Computed values

formula & case & functional & remark & σ_peak (O K-edge absorption, 1st of 3 peaks) [Mb] & σ_peak (O K-edge, 2nd of 3 peaks) [Mb] & O K-edge XANES peak cross-section (peak 3 of 3) [Mb] \\
\hline
amorphous InGaZnO4 of low density (5.53 g/cm³) & O atom (of a hydroxyl; neighbours In at 2.09 Å (which has 5 O), In at 2.18 Å (5 O); H at 0.968 Å; 0.97 Å from the defect) at interstitial H (charge +1; as a hydroxyl; nearest metals In at 2.5 Å, In at 2.6 Å, Ga at 2.9 Å, In at 3.2 Å and In at 3.5 Å), 1 eV broadening, energy scale calibrated to ZnO's measured peak & r²SCAN with half a core hole & not checked against measurements; a learned potential made the glass & 1.13 & 0.92 & 0.77 \\
amorphous Ga-Zn oxide (Ga:Zn = 5:1) & O atom (neighbours Ga at 1.82 Å (which has 4 O), Ga at 1.87 Å (4 O), Ga at 2.06 Å (5 O)), defect-free, quenched sample 3, 1 eV broadening, energy scale calibrated to ZnO's measured peak & r²SCAN with half a core hole & not checked against measurements; a learned potential made the glass & 1.00 & 1.17 & 0.76 \\